Calculated properties

amorphous indium zinc oxide with an atomic In:Zn ratio of 1:2, O atom (bonded to 2 In and 1 Zn at 1.95 to 2.10 Å), defect-free, quenched sample 7 | HSE06 on r2SCAN geometries (remark: such values missed their lab check; a learned potential made the glass) | ¹⁷O quadrupole coupling constant (C_Q): 5.12 MHz
orthorhombic Sb2S3, B(Sb) defect, on the 4c site with 6 S neighbours at a mean 2.84 Å | r2SCAN+rVV10 | Q_Bader(B), q = 0: 1.73 e | Q_Bader(B), q = -2: 1.75 e
wurtzite GaN [P63mc], Al on Ga's site next to Mn on Ga's site, charge -1, spin 5/2, about C1 symmetry, nucleus: Ga with 4 N at 1.90 to 1.96 Å, 3.2 Å from the atom with the most spin | r2SCAN on HSE06 geometries (remark: the isotropic part lacks core polarization; in a test radical the isotropic part was over 25% off the all-electron value) | gallium-69 contact hyperfine constant: 10.1 MHz | ⁶⁹Ga anisotropic hyperfine parameter b (A∥ = a + 2b): 0.54 MHz
O diffusion along the coincidence interface of Cu(111) with O-terminated α-quartz SiO2(0001), matched at 4:1 surface cells, rotated by 0°, SiO2 strained by 2.8% and 2.8% | DFT (r2SCAN) (remark: this method missed its lab check; an idealized interface; may depend on the cell's width) | O_i migration barrier, [1-21] direction: 1.09 eV
bare CoSi2(111), ending in a Si-Co-Si trilayer, surface Si atom (bonded to 4 Co and Si, and to Ti of the adsorbate; 1.5 Å below the adsorbate-free surface's top heavy atom) beside reacted TiBr4 (split into Br3Ti (on Co and Si) and Br (on Co and Si)), coverage 0.91 per nm² | r2SCAN on r2SCAN+rVV10 geometries (remark: other products may be lower) | ground-state Bader charge of Si: 0.61 e | Bader charge on Si in the core-hole state, including the charge of the hole: -0.44 e
Ta [Im-3m], free-standing 1.97 nm diameter [111] nanowire, 48 atoms per repeat, in a competing spin state with moments of up to 0.2 μB that sum to 0.01 μB | DFT (r2SCAN) (remark: its moments are unsure) | E − E(nonmagnetic) per 48-atom cell: -0.018 eV
reaction ZrF4* + Si* → ZrF3* + SiF* on Si-terminated ZrSi2(021) (axes c < a < b) | harmonic transition-state theory on optB88-vdW//rev-vdW-DF2 (remark: the same calculation in rev-vdW-DF2 missed its lab check on barriers; the saddle is only one stage's, and another may be higher; DFT didn't follow the whole path) | log10 k_fwd (s⁻¹ per site, unit coverages) at 200 °C: 6.8 | log10 k_fwd (s⁻¹ per site, unit coverages) at 300 °C: 8.1 | log10 k_fwd (s⁻¹ per site, unit coverages) at 400 °C: 9.0 | log10 of the reverse rate constant in s⁻¹ at 300 °C, per site at unit coverages: 7.0
(0001)-oriented β-Si3N4 with 6.0 NH2 and 6.0 NH surface species per nm², band of the antisymmetric Hf-N stretch of NH2 bonded to Hf (2 modes per cell) at the reacting site after the step N-HfCl(NH2)2* + NH3 → N-Hf(NH2)3* + HCl (earlier: HfCl4 binds at N-H and loses Cl as HCl, then NH3 replaces the grafted group's Cl with NH2, releasing HCl (twice)), 1.5 nm² cell | r2SCAN+rVV10 (remark: the product may have lower forms) | d_avg of the bonds involved in the stretching mode: 2.103 Å | Cartesian IFC between the bonded atoms in the bond direction: 12.9 eV/Å²
A-La2O3, Sb(La) defect, charge +1, spin 1/2, about C3v symmetry, nucleus: La with 7 O at 2.40 to 2.75 Å, 5.65 Å from the atom with the most spin, mean of 3 alike | DD-PBE0 on HSE06 geometries (remark: this charge is never the stable one; the isotropic part lacks core polarization) | ¹³⁹La isotropic hyperfine coupling constant: 9.85 MHz | anisotropic HF constant b of ¹³⁹La (defined by A∥ = a + 2b): 1.51 MHz
monoclinic ZrO2 [P2_1/c], Ti(Zr)-Si(Zr), in its lowest form at each charge | DFT (r2SCAN) (remark: not checked against measurements) | relaxation volume in charge state -1 with the Fermi level at the valence band maximum: 1.2 Å³ | relaxation volume at charge -1, Fermi level at the bottom of the conduction band: 1.1 Å³
cleavage of the Ga–O bond by HF in water for the GaCl2(H2O)-OGa(OH)2(H2O) cluster model of Ga2O3, 3 further explicit waters, etchant at 1 mol/L, a path on which the metal first binds the new group | r2SCAN-D4/SMD//B3LYP-D4 (remark: this method missed its lab check; includes the metal's uptake of water; the metal may hold too few waters; forms with a further bridge, which can be much lower, were left out) | Gibbs energy change ΔG for forming the prereaction complex from the separated reactants at 25 °C: -16.5 kJ mol⁻¹ | Gibbs free energy of the first transition state (Ga-F bond formation) relative to the separated reactants at 25 °C: 0.4 kJ mol⁻¹ | ΔG of the intermediate vs. separated reactants (bond intact, new ligand other than H2O on the metal, 25 °C): -26.3 kJ mol⁻¹ | G_rel(TS2) at 25 °C (Ga–O bond rupture, isolated reactants = 0): -1.4 kJ mol⁻¹ | Gibbs free energy change from the separated reactants to the product complex at 25 °C: -14.3 kJ mol⁻¹
gaseous SbMe2(NEt2), name: (diethylamido)dimethylantimony | G0W0@ωB97X-D3(BJ)//ωB97X-D3(BJ) (remark: not checked against measurements) | E_B of occupied level 8 (numbered from the HOMO, degenerate levels grouped): 13.8 eV | E_B of occupied level 9 (numbered from the HOMO, degenerate levels grouped): 14.0 eV | E_B of occupied level 10 (numbered from the HOMO, degenerate levels grouped): 14.3 eV | E_B of occupied level 11 (numbered from the HOMO, degenerate levels grouped): 14.7 eV | E_B of occupied level 12 (numbered from the HOMO, degenerate levels grouped): 15.5 eV | E_B of occupied level 13 (numbered from the HOMO, degenerate levels grouped): 15.8 eV